hybrid DFT (HSE06) run on KHSO5·H2O in C2/c finished: calculated direct gap E_g^dir = 7.16 eV, calculated electronic band gap E_g with SOC included = 7.14 eV
hybrid DFT (HSE06) run on Tm2ErRb3Te6 in C2/m (remark: 4f levels left out) finished: calculated direct gap E_g^dir = 2.70 eV
hybrid DFT (HSE06) run on C17H13NOS2 in P-1 finished: calculated direct gap E_g^dir = 2.63 eV, calculated electronic band gap E_g with SOC included = 2.50 eV
r²SCAN+rVV10 run on ScHgTlBr6 in P312 finished: calculated direct gap E_g^dir = 2.20 eV, calculated electronic band gap E_g with SOC included = 1.95 eV
hybrid DFT (HSE06) run on Pu2OSeBr2 in Pmc21 finished: calculated direct gap E_g^dir = 1.94 eV
hybrid DFT (HSE06) run on Y2GeO5 in P21/c finished: calculated direct gap E_g^dir = 5.73 eV, calculated electronic band gap E_g with SOC included = 5.72 eV
r²SCAN+rVV10 run on C14H17NO in P-1 finished: calculated direct gap E_g^dir = 3.15 eV
hybrid DFT (HSE06) run on AgNa4Cl5 in Immm finished: calculated direct gap E_g^dir = 4.68 eV, calculated electronic band gap E_g with SOC included = 4.23 eV
hybrid DFT (HSE06) run on VBe2TlF8 in R-3 finished: calculated direct gap E_g^dir = 3.80 eV, calculated electronic band gap E_g with SOC included = 3.80 eV
hybrid DFT (HSE06) run on NiZn2TeO6 in C2/c finished: calculated direct gap E_g^dir = 2.30 eV, calculated electronic band gap E_g with SOC included = 2.23 eV
hybrid DFT (HSE06) run on GeV2O6 in P-1 finished: calculated direct gap E_g^dir = 2.38 eV
r²SCAN+U run on ZnCrB2O6 in R-3 finished: calculated direct gap E_g^dir = 0.68 eV
hybrid DFT (HSE06) run on Ga2Ca2O5 in Ima2 finished: calculated direct gap E_g^dir = 4.02 eV, calculated electronic band gap E_g with SOC included = 4.02 eV
hybrid DFT (HSE06) run on CuCe2TlS4 in Cmcm finished: calculated direct gap E_g^dir = 2.11 eV
hybrid DFT (HSE06) run on NpBi2YO8 in Cmmm finished: calculated direct gap E_g^dir = 1.63 eV, calculated electronic band gap E_g with SOC included = 1.41 eV, calculated min. direct gap (incl. SOC) = 1.47 eV
r²SCAN+rVV10 run on TlRbCl3 in R-3 finished: calculated direct gap E_g^dir = 2.10 eV, calculated electronic band gap E_g with SOC included = 1.69 eV
hybrid DFT (HSE06) run on NpTl3Se3 in P21/m finished: calculated direct gap E_g^dir = 1.18 eV
hybrid DFT (HSE06) run on C14H8Cu2N6O in C2/c finished: calculated direct gap E_g^dir = 1.96 eV, calculated electronic band gap E_g with SOC included = 1.84 eV
hybrid DFT (HSE06) run on Na2GeSiS4 in Pmn21 finished: calculated direct gap E_g^dir = 3.17 eV, calculated electronic band gap E_g with SOC included = 3.00 eV
hybrid DFT (HSE06) run on PuAgCsCl5 in C2/c finished: calculated direct gap E_g^dir = 3.50 eV
r²SCAN+U+rVV10 run on Ti2KBr6 in C2/m finished: calculated direct gap E_g^dir = 0.45 eV
hybrid DFT (HSE06) run on PaNa3F8 in Pm-3m finished: calculated direct gap E_g^dir = 6.65 eV, calculated electronic band gap E_g with SOC included = 6.46 eV, calculated min. direct gap (incl. SOC) = 6.51 eV
hybrid DFT (HSE06) run on C6H12N2O4Pd in P-1 finished: calculated direct gap E_g^dir = 4.86 eV, calculated electronic band gap E_g with SOC included = 4.81 eV
r²SCAN+rVV10 run on SmCsTe2 in R-3m (remark: 4f levels left out) finished: calculated direct gap E_g^dir = 2.25 eV, calculated electronic band gap E_g with SOC included = 1.19 eV, calculated min. direct gap (incl. SOC) = 2.00 eV
GW (G0W0 from r²SCAN) run on TmBi2O4I in P4/mmm (remark: 4f levels left out) finished: calculated direct gap E_g^dir = 3.26 eV, quasiparticle renormalization factor Z at the VBM = 0.79, QP weight at the CBM = 0.83
hybrid DFT (HSE06) run on C5H13N3O4S in P-1 finished: calculated direct gap E_g^dir = 4.40 eV, calculated electronic band gap E_g with SOC included = 4.20 eV
hybrid DFT (HSE06) run on MgMnF5 in P21/c finished: calculated direct gap E_g^dir = 4.22 eV
hybrid DFT (HSE06) run on HgSeHBr in Cm finished: calculated direct gap E_g^dir = 2.16 eV, calculated electronic band gap E_g with SOC included = 2.09 eV, calculated min. direct gap (incl. SOC) = 2.11 eV
hybrid DFT (HSE06) run on PbLi2SiSeS3 in Cm finished: calculated direct gap E_g^dir = 2.88 eV, calculated electronic band gap E_g with SOC included = 1.92 eV, calculated min. direct gap (incl. SOC) = 2.05 eV
hybrid DFT (HSE06) run on Fe7Sb10O18Br8 in P-1 finished: calculated direct gap E_g^dir = 2.66 eV, calculated electronic band gap E_g with SOC included = 2.64 eV
DFT (r2SCAN) run on Ga2CdSeS3 in P1 finished: calculated direct gap E_g^dir = 2.47 eV
hybrid DFT (HSE06) run on RbCuCrF6 in C2 finished: calculated direct gap E_g^dir = 4.19 eV